{"compound": "Mg8 Si1 Sn3", "space_group": "Pm-3m, No. 221", "method": "OFR2", "remark": "doubtful: it includes the strain energy of another functional's geometry", "formation energy [eV/atom]": -0.21}
{"compound": "Ag2 Mg1 Se4 Ti1(100) surface", "space_group": "I-4, No. 82", "system": "thickness t = 8.9 Å", "method": "r2SCAN", "surface energy [J/m2]": 0.41}
{"compound": "Ca1 Cu1 Ga2 Pt1(100) surface", "space_group": "I-4m2, No. 119", "system": "thickness t = 4.1 Å", "method": "HSE06", "remark": "doubtful: it includes the strain energy of another functional's geometry", "surface energy [J/m2]": 0.91}
{"compound": "Ag1 F5 Fr1(100) surface", "space_group": "C2/m, No. 12", "system": "thickness t = 4.4 Å", "method": "HSE06", "work function [eV]": 8.80}
{"compound": "Ca2 Rh1 Zn3", "system": "(10-10) surface slab, thickness ≈ 9 Å, indices referred to the ordered cell, Ba substituted for the outermost Ca", "method": "mBEEF", "density of states within about 0.2 eV of the Fermi level [states/eV per atom]": 0.571}
{"compound": "CaIrO3-type magnesium metagermanate", "system": "point defect Au_Ge, 1 in every 6 substituted", "method": "PBEsol", "remark": "doubtful: the moment doesn't fit the electron count, so bands are partly filled on this k-mesh", "net spin moment of the cell [μB]": 0.875, "largest spin moment on one atom [μB]": 0.324}
{"compound": "Mo2 Ta5", "space_group": "C2/m, No. 12", "method": "PBEsol", "density of states within about 0.2 eV of the Fermi level [states/eV per atom]": 0.880, "shear modulus (Hill average) [GPa]": 79.50, "Young's modulus (Hill average) [GPa]": 213.4, "Poisson's ratio (Hill average)": 0.342, "longitudinal speed of sound in a polycrystal [km/s]": 4.642, "transverse speed of sound in a polycrystal [km/s]": 2.273}
{"compound": "Au4 Cu2 Li2 Zn1", "space_group": "C2/m, No. 12", "method": "HSE06", "density of states within about 0.4 eV of the Fermi level [states/eV per atom]": 0.226, "energy of mixing from Au4Cu2Zn3 and Au4Cu2Li3 in the C2/m structure [meV/atom]": -10.23}
{"compound": "Al1 Cr1 F6(11-20) surface", "space_group": "R-3, No. 148", "system": "thickness t = 12.4 Å", "method": "PBEsol", "surface energy [J/m2]": 0.93}
{"compound": "Al1 B1 Mn1(010) surface", "space_group": "C2/m, No. 12", "system": "thickness t = 4.4 Å", "method": "HSE06", "largest spin moment on one atom [μB]": 3.277}
{"compound": "C1 N1 Ti3 Zn1", "space_group": "P-3m1, No. 164", "system": "point defect Zn_Ti^0 (next to 3 N), cell size N_atoms = 48", "method": "HSE06", "density of states within about 0.4 eV of the Fermi level [states/eV per atom]": 0.311}
{"compound": "Be1 Cu2 S4 Si1", "space_group": "I-42m, No. 121", "method": "RS-DDH", "theoretical widest gap near the Fermi level [eV]": 2.770, "theoretical gap between filled and empty levels [eV]": 2.770}
{"compound": "Hf8PtAu15Al8", "space_group": "F-43m", "method": "r2SCAN", "lattice constant a [Å]": 13.13}
{"compound": "Al2 As3 In2 P1", "space_group": "P-4m2, No. 115", "method": "r2SCAN", "lattice constant a [Å]": 4.127, "lattice constant c [Å]": 11.69}
{"compound": "VW3N4", "space_group": "Imm2", "system": "(100) surface, 4.2 Å film", "method": "HSE06", "work function [eV]": 4.17}
{"compound": "Ga2 Mo1 Nb2", "space_group": "P4/mbm, No. 127", "method": "r2SCAN+SOC", "theoretical band gap [eV]": 0.00}